According to HISS, an In4GaAs2Sb3(100) slab (Imm2) (t_film = 8.9 Å) (remark: doubtful: it includes the strain energy of another functional's geometry) has a specific surface energy of 0.48 J m⁻².